Calculated properties

B diffusion along the Σ17 (530)[001] symmetric tilt grain boundary in bcc W
functional: PBEsol
remark: the same calculation in r2SCAN missed its lab check
segregation energy referenced to the solute's lowest-energy site in bulk W (negative values favor segregation): -3.86 eV

Ni2Si [Pnma], interstitial Br, most stable site, Br takes a site of Si and pushes that atom out, Br next to 9 Ni and 1 Si, host Si/Ni displaced off the lattice sites, Br taken from Br2 gas
functional: r2SCAN
remark: not checked against measurements; the whole cell distorts with the interstitial, so it may depend much on the cell's size; the small cell strains the interstitial, raising its energy
solution energy without ZPE correction: 7.56 eV
ZPE-corrected solution energy: 7.58 eV

the aqueous cleavage of the Si-Si bond of SiH(OH)2-SiH3 (a cluster model of silicon) by water (helped by NH3), 3 further explicit waters, etchant at 1 mol/L, associative path
functional: DLPNO-CCSD(T)/CBS//B3LYP-D4 plus ωB97M-V/SMD solvation
remark: this method missed its lab check
Gibbs free energy barrier at 25 °C (largest rise from the reactants or any preceding minimum): 60.3 kJ mol⁻¹
log10 of the Eyring rate constant per bond (s⁻¹) at 25 °C and 1 M etchant: 2.2

In-Ga-Zn oxide (amorphous, 1:3:2 metal atomic ratio), In atom (bonded to 6 O; 3.52 Å from the defect) at interstitial H (charge +1; as a hydroxyl; nearest metals Ga at 2.5 Å, Ga at 2.5 Å, Ga at 3.3 Å, Zn at 3.4 Å and Ga at 3.5 Å)
functional: r2SCAN
remark: not checked against measurements; a learned potential made the glass; without the cell's charged background, about 0.2 eV higher per unit of positive charge; with the core hole its sign may differ
initial-state ΔBE(In 1s) vs. the In mean in the defect-free film: 0.08 eV
initial-state ΔBE(In 1s) vs. the same atom without the defect: -0.06 eV

the reaction SiBrCH3* → CH3* + SiBr* on Si-terminated HfSi(210) (axes b < c < a)
functional: harmonic transition-state theory on optB88-vdW//rev-vdW-DF2
remark: the same calculation in rev-vdW-DF2 missed its lab check on barriers
log10 of the forward rate constant in s⁻¹ at 200 °C: -1.1
log10 of the forward rate constant in s⁻¹ at 300 °C: 1.3
log10 of the forward rate constant in s⁻¹ at 400 °C: 3.0
log10 of the reverse reaction rate per site in s⁻¹ at unit coverages and 300 °C: 8.5

InGaZnO4 [P2/m], W on In's site next to a vacancy of Zn, Ga and Zn ordered in rows, charge 0, spin 1/2, on the In site with 6 O at a mean 2.19 Å, about C1 symmetry, nucleus: Zn with 5 O at 1.96 to 2.18 Å, 3.19 Å from the atom with the most spin
functional: HSE06
remark: sensitive to the k-mesh
C<sub>Q</sub>(⁶⁷Zn): 15.5 MHz
EFG asymmetry (V<sub>xx</sub> − V<sub>yy</sub>)/V<sub>zz</sub>: 0.74
integrated spin magnetization in the atom's Voronoi volume: 0.007 electrons
N<sub>s</sub>↑ − N<sub>s</sub>↓ in the atom's PAW sphere: 0.005 electrons
atomic p spin population ρ<sub>p</sub> (PAW sphere): 0.001 electrons

Bi on W's site in amorphous W64B20N16, mean over sites
functional: PBEsol on r²SCAN geometries
remark: not checked against measurements; a learned potential made the glass
E<sub>sub</sub> (vs. bulk Bi and bulk W): 4.07 eV

In-Ga-Zn oxide (amorphous, 3:2:1 metal atomic ratio), O atom (bonded to 2 In and 1 Ga; to 2 In and 2 Ga without the defect; 3.67 Å from the defect) at interstitial H (charge +1; as a hydroxyl; nearest metals Ga at 2.3 Å, Zn at 2.5 Å, Ga at 2.7 Å, In at 2.7 Å and Ga at 3.0 Å)
functional: LAK on r²SCAN geometries
remark: such values missed their lab check; a learned potential made the glass
C_Q(¹⁷O): 4.11 MHz

monoclinic HfO2 [P21/c], F on O's site next to Nb on Hf's site, charge 0, spin 1, on the O site with 3 Hf at a mean 2.08 Å, about C1 symmetry, nucleus: Hf with 7 O at 2.04 to 2.26 Å, 3.33 Å from the atom with the most spin
functional: HSE06
remark: hardly checked against measurements for such a metal; the isotropic part lacks core polarization
principal component of A(¹⁷⁷Hf) with the smallest absolute value: 3.33 MHz
principal component of A(¹⁷⁷Hf) with the second-largest magnitude: 3.55 MHz
principal component of A(¹⁷⁷Hf) with the largest absolute value: 3.71 MHz

hydroxylated m-ZrO<sub>2</sub>(-111) surface with 2.3 nm⁻² terminal OH, 2.3 nm⁻² bridging OH and 2.3 nm⁻² H<sub>2</sub>O, reaction O-H* + MoO2Cl2 → O-MoO2Cl* + HCl (first ligand exchange), 1.33 nm² supercell
functional: r²SCAN+rVV10
remark: not checked against measurements; other bonds change too
energy of the separated products relative to the separated reactants: -1.33 eV
ΔE (separated reactants → adsorbed products, before desorption): -1.86 eV
desorption energy E<sub>des</sub> of the gaseous product: 0.53 eV

the reaction cyclo[C(CH)CCCHCH]* → cyclo[CCCCHCH]* + CH* on Al-terminated D023-ZrAl3(110)
functional: optB88-vdW//rev-vdW-DF2
remark: the same calculation in rev-vdW-DF2 missed its lab check
forward activation barrier from the adsorbed reactant: 1.63 eV

4H-SiC, vacancy-H pair (v<sub>C</sub>–H<sub>i</sub>), k configuration on the C sublattice, M(q = 0) = 1 μ_B, M(q = -1) = 0 μ_B
functional: DD-r²SCAN
mass-weighted atomic displacement between the relaxed 0 and -1 charge states: 1.29 amu^½ Å
largest shift in atomic position between the relaxed 0 and -1 charge states: 0.13 Å

transition structure for IrH<sub>2</sub>(NH<sub>2</sub>)(PF<sub>3</sub>)<sub>3</sub> formation from IrH(PF<sub>3</sub>)<sub>3</sub> and NH<sub>3</sub> by gas-phase oxidative addition, on the triplet surface
functional: ωB97X-D3(BJ)
breaking N–H bond length: 1.49 Å
Mayer bond order (MBO) of the N–H bond being broken: 0.39
d(Ir–N) of the forming bond: 2.14 Å
forming-bond Ir-N Mayer BO: 0.43
d(Ir–H) of the forming bond: 1.73 Å
forming-bond Ir-H Mayer BO: 0.50

O ingress at the Si-terminated (021) face of ZrSi<sub>2</sub>, in the c < a < b setting, O at 1.6 atoms/nm², going from its most stable surface site to its most stable site up to 2.58 Å beneath the surface
functional: BEEF-vdW + harmonic transition-state theory on rescaled rev-vdW-DF2 geometries and vibrations
remark: not checked against measurements; a lower route may have been missed
log₁₀(k/s⁻¹) at 200 °C: -17.0
log₁₀(k/s⁻¹) at 300 °C: -11.7
log₁₀(k/s⁻¹) at 400 °C: -8.1

Ir(111), with a quarter layer of O in fcc hollows (2×2), band of the bend of CH bonded to two C, Ir and Pt (the 3rd highest in wavenumber of 4 such; one mode per cell) at the reacting site after the step Pt(MeCp)Me3 → C9H15Pt* + H* (Pt(MeCp)Me3 dissociates at a C-H bond of the ring's methyl), 1.0 nm² cell
functional: rev-vdW-DF2
remark: such values missed their lab check in r2SCAN+rVV10; the product may have lower forms
harmonic wavenumber: 898 cm-1

amorphous gallium-zinc oxide (5:1 Ga:Zn), O atom (bonded to 3 Ga; 2.52 Å from the defect) at an O vacancy holding two H (charge 0; as two H on metals; the missing O was bonded to 3 Ga; nearest metals Ga at 1.7 Å, Ga at 1.9 Å, Ga at 2.3 Å, Ga at 3.3 Å and Ga at 3.4 Å)
functional: r2SCAN
remark: such values missed their lab check; a learned potential made the glass
C_Q(¹⁷O): 4.43 MHz
electric-field-gradient (EFG) asymmetry η: 0.47